Simulation summary

At the RPBE level, O diffusing along the (11$\bar{2}$4)[1$\bar{1}$00] STGB of hcp Ru (remark: the same calculation in r2SCAN missed its lab check) shows an activation energy for diffusion along [1$\bar{1}$00] (including any defect formation energy) of 1.15 eV, an activation energy for diffusion along [22$\bar{4}$$\bar{3}$] (including any defect formation energy) of 1.14 eV, an activation energy in the easiest direction minus the bulk value of 0.16 eV and an E$_{a}$,gb(min) − E$_{a}$,bulk + ΔE$_{seg}$ of -1.66 eV.

At the r2SCAN+rVV10 level, the band of the antisymmetric deformation of CH3 bonded to N (mixed with the antisymmetric deformation of CH3 bonded to C; scissor of CH2 bonded to C and N; 4 modes per cell) at the reacting site before the step (O)2Hf(NEtMe)2* + H2O → (O)2Hf(NEtMe)(OH)* + HNEtMe (earlier: Hf(NEtMe)4 binds at O-H and loses NEtMe as HNEtMe, then the grafted group loses NEtMe as HNEtMe to another O-H) on amorphous SiO$_{2}$ surface with 4.1 OH groups per nm² (cell area 1.5 nm²) (remark: not checked against measurements; one small patch, and a learned potential made the glass) shows an infrared band strength per cell for out-of-plane polarisation of 6.3 km/mol.

At the r2SCAN level, substitutional Mo on Ru sites at the RuAl(110)/O-terminated α-quartz SiO$_{2}$(0001) coincidence interface (solute at its lowest-energy site, one per 1.26 nm², with SiO$_{2}$ strained 1.1% and -1% to fit a 10:6 surface-cell match at 0° rotation) (remark: an idealized interface, with no sites tried inside the SiO2; the partner has distorted; may not be fully relaxed; the host has moments that may be an artifact; the interface was relaxed in a higher electronic state) shows a closest Mo-Ru separation at the solute atom of 2.40 Å, a closest Mo-Al separation at the solute atom of 2.94 Å, a Mo solute charge from Bader analysis of 0.86 e, a local magnetic moment of the Mo solute from Hirshfeld analysis of 0.03 μB and a V$_{Voronoi}$ of the Mo solute of 14.6 Å3.

At the binary-encounter-Bethe (BEB) theory on G0W0 levels//ωB97X-D3(BJ) level, gaseous AsMe2(NHtBu) (name: (tert-butylamino)dimethylarsine) (remark: not checked against measurements) shows an energy of the electron-impact ionisation cross-section maximum of 70 eV.

According to r2SCAN molecular dynamics, the recoil ejection of Co from the surface of clean Co(0001) surface (one trajectory, outermost Co atom holding 9 Co-Co bonds to the surface given 7.9 eV at 25° from the outward surface normal, random unshadowed azimuth, cell area 0.63 nm², T = 0 K) has a pull-back force on Co at 11.99 fs of 1.00 eV/Å, a pull-back force on Co at 23.29 fs of 1.19 eV/Å, a pull-back force on Co at 35.24 fs of 1.65 eV/Å, a pull-back force on Co at 48.07 fs of 2.01 eV/Å, a pull-back force on Co at 64.56 fs of 1.99 eV/Å and a pull-back force on Co at 80.36 fs of 1.76 eV/Å.

According to PBEsol on HSE06 geometries, the N-Sn pair (N$_{\mathrm{i}}$–Sn$_{\mathrm{Hf}}$) in baddeleyite-type hafnium oxide (charge 0, spin 1/2, about C1 symmetry, nucleus: O with 3 Hf at 2.09 to 2.18 Å, 2.59 Å from the atom with the most spin) has an isotropic ¹⁷O hyperfine constant A$_{iso}$ of -6.79 MHz, an anisotropic ¹⁷O hyperfine coupling constant b (A∥ = a + 2b) of -5.09 MHz, an eQV_zz/h at the ¹⁷O nucleus of 1.34 MHz and a spin density integrated over the atom's Voronoi cell of 0.032 electrons.

At the r2SCAN level, a Zn atom (bonded to 4 O; 3.37 Å from the defect) at interstitial H (charge -1; as H on metal; nearest metals Zn at 1.6 Å, Zn at 2.4 Å, Zn at 2.4 Å, Zn at 2.7 Å and Zn at 3.2 Å) in amorphous ternary oxide containing indium and zinc in a mole ratio of 1 to 3 (remark: such values missed their lab check; a learned potential made the glass; usually not the lowest form at this charge; includes a lasting rearrangement of the glass) shows a ⁶⁷Zn quadrupole coupling C_Q (eQV_zz/h) of -12.1 MHz and an asymmetry parameter of the nuclear quadrupole interaction of 0.50.

At the harmonic transition-state theory on RPBE//rev-vdW-DF2 level, the dissociation of adsorbed HCO into adsorbed CH and O on the C-covered, Si-terminated Mo$_{3}$Si(110) surface (11.1 C nm⁻²) (surface cell area 1.35 nm²) (remark: the surface itself rearranges; the layer rearranges into a lower form than its reference; the layer has a lower arrangement that the search missed; counts from the reactant's rearranged layer; may include a further rebuilding of the surface) shows a log10 of the forward rate coefficient in s⁻¹ at 200 °C of 3.5, a log10 of the forward rate coefficient in s⁻¹ at 300 °C of 5.3 and a log10 of the forward rate coefficient in s⁻¹ at 400 °C of 6.5.

According to PBEsol on HSE06 geometries, Co on Mg's site in MgO in Fm-3m (charge 0, spin 3/2, about D2h symmetry, nucleus: Mg with 6 O at 2.09 to 2.10 Å, 4.21 Å from the atom with the most spin, mean of 6 alike) (remark: a mean over unlike nuclei or directions; another electronic state than HSE06's; the isotropic part lacks core polarization) has an isotropic part of the ²⁵Mg hyperfine tensor of -0.84 MHz and a ²⁵Mg axial hyperfine parameter b (A∥ = a + 2b) of -0.13 MHz.

At the HISS level, a missing Ga atom near the Al$_{2}$O$_{3}$/Ga-terminated GaAs(001) interface (depth 3.2 Å into GaAs from interface 1 (top cation-terminated GaAs(001)/Al$_{2}$O$_{3}$ interface), bonded to 4 As) (remark: one site in one model; includes a wider rearrangement of the stack; not converged with the cell's size; the same calculation in HSE06 missed its lab check) shows an effective correlation energy U (negative for negative-U behavior), charge state -1 of 0.12 eV and an effective correlation energy U (negative for negative-U behavior), charge state -2 of -0.30 eV.

According to HSE06, the O-Pt pair (O$_{\mathrm{i}}$–Pt$_{\mathrm{Si}}$) in silicon (most stable geometry for each charge state) has a Fermi level above E$_{V}$ at which the stable charge state changes between 0 and -1, for a hydrostatic volume change of -1.5% of 0.950 eV, a Fermi level above E$_{V}$ at which the stable charge state changes between 0 and -1, for a hydrostatic volume change of +1.5% of 0.940 eV, a charge transition level ε(0/-1) relative to the VBM at +2% biaxial strain in the (001) plane, most favorable defect orientation of 0.769 eV, a Fermi level above E$_{V}$ at which the stable charge state changes between 0 and -1, for the lowest-energy defect orientation at -1% strain under uniaxial stress along [110] of 0.936 eV and a Fermi level above E$_{V}$ at which the stable charge state changes between 0 and -1, for the lowest-energy defect orientation at +1% strain under uniaxial stress along [110] of 0.915 eV.

According to PBE0-D3(BJ)//ωB97X-D3(BJ), the gas-phase abstraction Ni(Me-amd)2 + CH3 → Ni(CH3NC(CH2)NCH3)(Me-amd) + CH4 (Me-amd: N,N'-dimethylacetamidinate) (remark: the same calculation in ωB97M-V missed its lab check on activation energies) has an enthalpic barrier at 298 K from infinitely separated reactants along the doublet reaction path of 25.0 kJ mol⁻¹.